Simulation summary

When FePtNi (No. 107) (+2.4% biaxial strain in the (110) plane) is calculated with PET-OMat-S (machine-learned potential), the strain energy is 9.502 meV per atom and the average in-plane stress (tensile positive) is 4.694 GPa.